{"compound": "orthorhombic indium tungsten oxide (In2WO6)", "space_group": "Pnnm", "method": "r²SCAN shifted to the HSE06 gap", "energy at which direct absorption first reaches 1 per micrometre [eV]": 4.12, "calculated blueshift of the absorption onset from the bandgap [eV]": 0.22, "energy at which direct absorption first reaches 10 per micrometre [eV]": 4.45, "α_dir(589 nm) [per μm]": 0.00, "limiting efficiency of a 0.5-micrometre-thick solar cell based on the direct absorption spectrum [%]": 0.0}
{"compound": "LaMg2InGa", "space_group": "I4mm", "method": "r²SCAN", "second-order elastic constant C11 [GPa]": 96.5, "second-order elastic constant C12 [GPa]": 34.4, "second-order elastic constant C13 [GPa]": 33.4, "second-order elastic constant C33 [GPa]": 99.3, "second-order elastic constant C44 [GPa]": 49.2, "second-order elastic constant C66 [GPa]": 42.9}
{"compound": "tetragonal ytterbium ruthenium iridium germanide (YbRuIrGe2)", "space_group": "I-4m2", "method": "r²SCAN", "absorption cross section per unit volume of a small sphere in water from 400 to 700 nm [μm²/μm³]": 16, "absorption cross section per unit volume of a small sphere in water from 700 to 1350 nm [μm²/μm³]": 7.6}
{"compound": "HfMn", "space_group": "Pm-3m", "method": "r²SCAN", "absolute value of the spin moment μ_S at the Hf site (SOC included) [μB]": 0.49, "absolute value of the spin moment μ_S at the Mn site (SOC included) [μB]": 3.28, "net spin magnetic moment including spin–orbit interaction [μB per formula unit]": 2.36}
{"compound": "orthorhombic strontium indium nitride (Sr2InN)", "space_group": "Cmcm", "method": "r²SCAN+rVV10", "wavelength of the reflectance dip [nm]": 570, "dip reflectance [%]": 35}
{"compound": "triclinic intermetallic Zr13Ti2", "space_group": "P-1", "method": "r²SCAN", "volume [Å³ per atom]": 22.4}
{"compound": "monoclinic BrClCu2IK", "space_group": "P21/m", "method": "r²SCAN+rVV10 shifted to the HSE06 gap", "refractive index n (λ → ∞)": 1.98, "optical permittivity ε_opt": 3.94, "index of refraction at 589 nm": 2.05, "Δn (long-wavelength limit)": 0.061, "refractive-index anisotropy at 589 nm": 0.077, "constringence": 21}
{"compound": "orthorhombic intermetallic Zr4NiGa3", "space_group": "Pmm2", "method": "r²SCAN", "G [GPa]": 61.5, "modulus of elasticity in tension [GPa]": 159, "negative ratio of transverse to axial strain": 0.29, "theoretical density [g/cm3]": 7.04, "inverse volume compressibility [GPa]": 127, "elastic anisotropy index Aᵁ": 1.6}
{"compound": "monoclinic rubidium hexachlorouranate(IV)", "space_group": "C2/m", "method": "r²SCAN+U", "net magnetization [T]": 0.079}
{"compound": "monoclinic Al3Cm3Si3O12N2", "space_group": "C2", "method": "r²SCAN", "shortest Si–O bond length [Å]": 1.63, "shortest Si–N bond length [Å]": 1.68, "shortest Al–O bond length [Å]": 1.76, "closest curium–oxygen separation [Å]": 2.21}
{"compound": "Ca6RhTe2", "space_group": "P-62m", "method": "r²SCAN+rVV10", "compression modulus [GPa]": 37}
{"compound": "orthorhombic intermetallic Mn5Fe", "space_group": "Cmmm", "method": "r²SCAN", "net magnetic moment μ [μ_B/atom]": 0.00}